## tetradymite-type Bi2Te2Se, +3% [1-100] uniaxial strain
HSE06+D3(BJ) results
calculated Eg (direct): 0.226 eV
strain energy: 5.181 meV atom⁻¹
applied uniaxial stress (σ > 0 for tension): 1.836 GPa
experiment: unstrained Bi2Te2Se (R-3m): band gap 0.3 eV